{"compound": "a-SiO2 with an OH site density of 4.1 sites/nm²", "system": "tricarbonyl(trimethylenemethane)ruthenium adsorbed on a full inhibitor layer of trimethoxy(propyl)silane (bound by Si(nPr)(OMe)3 + H* → SiC5H13O2* + CH4O; 2.8 per nm²), A = 1.45 nm², P = 10 Pa", "method": "transition-state theory on r²SCAN+rVV10", "remark": "not checked against measurements; one patch of a glass that a learned potential made; the slab has a lower form; with estimated vibrations", "log₁₀ of the equilibrium fractional surface coverage of the undissociated molecule at 250 °C, reactions excluded": -10.2}